formula & space group & functional & shear modulus G [GPa] & Young modulus [GPa] \\
\hline
Ru$_4$ReTa$_5$ & R-3m & PBE & 57.3 & 160 \\
Au$_2$Gd & Imma & r2SCAN & 16 & 46 \\